G0W0@r2SCAN run on Ga3Os (P42/mnm, No. 136), start: r²SCAN finished: least direct gap by G0W0 from r2SCAN = 1.33 eV, excess of the least direct gap over the band gap by G0W0 from r2SCAN = 0.27 eV
G0W0@r2SCAN run on I2Pd2Se (I41/amd, No. 141), start: r²SCAN finished: least direct gap by G0W0 from r2SCAN = 1.74 eV, excess of the least direct gap over the band gap by G0W0 from r2SCAN = 0.24 eV
G0W0@r2SCAN run on SSc2Se2 (C2/m, No. 12), start: r²SCAN finished: least direct gap by G0W0 from r2SCAN = 2.79 eV, excess of the least direct gap over the band gap by G0W0 from r2SCAN = 0.82 eV
G0W0@r2SCAN run on beta-gallium oxide (C2/m, No. 12) finished: least direct gap by G0W0 from r2SCAN = 4.92 eV, excess of the least direct gap over the band gap by G0W0 from r2SCAN = 0.08 eV [observed: smallest direct gap 4.9 eV (β, ARPES)]
G0W0@r2SCAN run on Cd2SnO4 (Pbam) finished: least direct gap by G0W0 from r2SCAN = 2.20 eV, excess of the least direct gap over the band gap by G0W0 from r2SCAN = 0.05 eV
G0W0@r2SCAN run on RbTl2GeS3 (C2/m) finished: least direct gap by G0W0 from r2SCAN = 2.92 eV, excess of the least direct gap over the band gap by G0W0 from r2SCAN = 0.19 eV